Computed values

interstitial F in non-crystalline InGaZnO₄ (site occupied as fluoride at defect charge -1, Zn cations 1.99, 2.08 and 2.44 Å from F, electron chemical potential at the CBM, ½F₂ reference state) was studied in DFT-HSE06 (remark: a learned potential made the glass; not checked against measurements; one site in one model), where its energy required to form the defect in charge state -1 equals -2.94 eV.

Mo(110) with adsorbed CH₃C(CH)CH was studied in rev-vdW-DF2 (remark: this method missed its lab check), where its E_f (vs. CH₄(g), H₂(g)) equals 2.10 eV.

Al(CH₃)₂ClI on Al-terminated Al₃Ti(110) was studied in RPBE//rev-vdW-DF2 (remark: the same calculation in rev-vdW-DF2 missed its lab check), where its formation energy referenced to solid Al and gas-phase CH₄, HCl, HI and H₂ equals -1.37 eV.

Within rev-vdW-DF2, SiClF adsorbed on Ni/Si-terminated NiSi(010) (axes b < a < c) (remark: this method missed its lab check) is found to have a formation energy with HF(g), SiH₄(g), HCl(g) and H₂(g) as reference species of -3.13 eV.

Within HISS, nitrogen vacancy near the Si₃N₄/Si(001) interface (0.1 Å into the Si from interface 1, at a site bonded to 3 Si, Fermi level at the VBM of Si, against N2 molecules) (remark: one site in one model; not checked against measurements) is found to have a formation energy of the +1 charge state of 3.39 eV, a formation energy of the 0 charge state of 3.93 eV and a formation energy of the -1 charge state of 5.10 eV.

Within rev-vdW-DF2, Mo(PF₃)₅ on Si-terminated Mo₃Si(110) (remark: this method missed its lab check; a ligand is bound by another atom than usual) is found to have a formation energy taking Mo(s), HF(g), PH₃(g) and H₂(g) as the reference states of -10.14 eV.

Ru(0001) with adsorbed SiCH₃ was studied in optB88-vdW//rev-vdW-DF2 (remark: the same calculation in rev-vdW-DF2 missed its lab check), where its formation energy relative to CH₄(g), SiH₄(g) and H₂(g) equals -1.46 eV.

Within DFT-HSE06, N on O's site in amorphous In-Ga-Zn oxide (In:Ga:Zn = 1:1:4) (at an O site originally bonded to Zn at 1.97 Å, Zn at 1.97 Å, In at 2.08 Å, In at 2.48 Å, Fermi level at the conduction band minimum, against ½N2 and ½O2) (remark: a learned potential made the glass; not checked against measurements, and a related check on crystals missed; one site in one model) is found to have an energy required to form the defect in charge state +1 of 5.28 eV and an energy required to form the defect in charge state -1 of 3.91 eV.

Within r2SCAN+rVV10//rev-vdW-DF2, Cu(111) with adsorbed CH₂C(C)OH (remark: the same calculation in rev-vdW-DF2 missed its lab check) is found to have a formation energy relative to CH₄(g), H₂O(g) and H₂(g) of 5.47 eV.

Ni(111) with adsorbed BHCl was studied in rev-vdW-DF2 (remark: this method missed its lab check), where its formation energy relative to BH₃(g), HCl(g) and H₂(g) equals -2.58 eV.

Within optB88-vdW//rev-vdW-DF2, Ta((CH3)3CNH)(NH) adsorbed on N-terminated ε-TaN(10-11) (remark: the same calculation in rev-vdW-DF2 missed its lab check) is found to have a formation energy taking Ta(s), CH₄(g), NH₃(g) and H₂(g) as the reference states of -0.35 eV.

an O vacancy near the interface of SiO₂ deposited on the polar faces of GaN (0.7 Å into the amorphous SiO2 from interface 1, the Ga face, (0001), of GaN against SiO2, at a site bonded to 2 Ga + 1 Si, Fermi level at the VBM of GaN, against O2 molecules) was studied in DFT-HSE06 (remark: one site in one model; includes a wider rearrangement of the stack; not checked against measurements), where its formation energy of the -2 charge state equals 11.84 eV.